DFT results

## tetragonal SnZn2Rh5La2 in P4/mbm, no. 127
r2SCAN results
reflectivity (450 nm): 43 %
reflectivity (550 nm): 52 %
reflectivity (633 nm): 51 %
reflectivity (650 nm): 51 %